TaAs in I41md, tungsten incorporated on the arsenic sublattice, 1 in 18 by DFT (PBEsol) → ΔE_sub 4.3 eV
ordered Cd0.25Zn0.75S0.5Te0.5 in P-4m2, arsenic incorporated on the sulfur sublattice, 1 in 8 by HSE06 hybrid DFT (remark: doubtful: it includes the strain energy of another functional's geometry) → ΔE_sub 2.3 eV